DFT results

* MnNi5Cu2 in I4/mmm, No. 139, P = 12 GPa: PBEsol+DMFT largest lasting moment of a d shell in the paramagnet 3.062 μB, largest instantaneous moment of a d shell 3.333 μB
* C10H10F6IN2P in C2/m, -1.5% biaxial strain in the (100) plane, other dimensions held: r2SCAN+D3(BJ) mean distance to the nearest neighbour 1.262 Å, shortest distance from P to its first shell of neighbours 1.617 Å, longest distance from P to its first shell of neighbours 1.619 Å